DFT results

With r2SCAN molecular dynamics, we obtain for the recoil ejection of HfCl2 from the surface of rearranged form of bare monoclinic HfO2(001), then modified (added HCl: 5.7 per nm²) (kick along the outward normal to the group HfCl2 as a whole with ligands that it shared with its neighbours, which has 5 Hf-O and 1 Cl-Hf bonds to the surface and whose Hf lies 2.20 Å below the highest atom, 1.06 nm² cell at 0 K, one trajectory after a recoil of 10.75 eV, the departing fragment being the kicked atoms with any ligands that hung on them, less any that have broken away) (remark: may be off, as the trajectory didn't conserve energy well) a total on-site magnetic moment of the departing fragment's atoms at 19.3 fs of 0.00 μB, a total on-site magnetic moment of the departing fragment's atoms at 38.8 fs of 0.00 μB, a total on-site magnetic moment of the departing fragment's atoms at 62.8 fs of 0.00 μB, a total on-site magnetic moment of the departing fragment's atoms at 92.03 fs of 0.00 μB, a total on-site magnetic moment of the departing fragment's atoms at 130.54 fs of 0.00 μB and a total on-site magnetic moment of the departing fragment's atoms at 196.28 fs of 0.00 μB.